| Formula | Space group | Case | Theory | Theoretical band gap [eV] | experimental value |
|---|---|---|---|---|---|
| S | P21/c | at 6 GPa | HSE06+D3 | 2.7 | S (Fddd) at ambient pressure: band gap 2.65 eV (direct) |
| MgTi2C | R-3m, #166 | +1.8% shear strain between [11-20] and [0001] | DFT (r2SCAN) | 0.0 | - |
| Bi2CN2O2 | P-3m1, #164 | on the lattice of Y2CN2O2 | hybrid DFT (HSE06) | 2.7 | - |
| FePd5Sb | P4/mmm, #123 | -2.25% uniaxial strain along [110], other dimensions held | PBEsol+DMFT | 0.0 | - |